DFT results

We ran r2SCAN on Cl on a Si site at the Si-terminated NiSi2(111)/N-terminated TiN(111) coincidence interface (substitutional on Si (1.1 Å from the interface plane, one solute per 0.88 nm²), 7:12 commensurate cells, misorientation 10.9°, TiN strains -2.8% and -2.8%) (remark: not checked against measurements; an idealized interface, with no sites tried inside the TiN) and found that its segregation energy from a substitutional site in bulk NiSi2 (negative if bound) is -1.15 eV.